* barium platinum antimonide (BaPt₂Sb₂) [C2/m], neutral Ba vacancy, 40-atom simulation cell: r2SCAN N(E) within ~0.4 eV of E_F 0.488 states/eV per atom
* MgTiCu₄ intermetallic [F-43m], neutral Cu vacancy, 24-atom supercell, elemental reference states: rev-vdW-DF2 (remark: doubtful: it includes the strain energy of another functional's geometry) defect formation energy 1.21 eV
* MnGa12 [Im-3]: r2SCAN (remark: doubtful) K_0 57 GPa
* B₃Ga₄P₇ [Cm], neutral P vacancy (site 6 of 7), 42-atom supercell, elemental reference states: rMS-RPBEl (remark: doubtful: it includes the strain energy of another functional's geometry) defect formation energy 2.62 eV